DFT results

B5N3AsP (Amm2)
functional: PBEsol
remark: doubtful: the cell and its end members may not have kept one structure
energy of mixing from B5N3P2 and B5N3As2 in the Cm structure: 13.80 meV/atom